Simulation summary

CHCHCHCHCCHCHCH* → CHCHCHCHC* + CHCHCH* on Al-terminated θ-CuAl2(001)
functional: harmonic transition-state theory on rev-vdW-DF2
remark: this method missed its lab check on barriers; the surface itself rearranges
log₁₀ of the forward rate constant kf (s⁻¹) at 200 °C: 0.9
log₁₀ of the forward rate constant kf (s⁻¹) at 300 °C: 2.9
log₁₀ of the forward rate constant kf (s⁻¹) at 400 °C: 4.4
log10 of the backward rate constant in site⁻¹ s⁻¹ at 300 °C and unit coverages: 1.8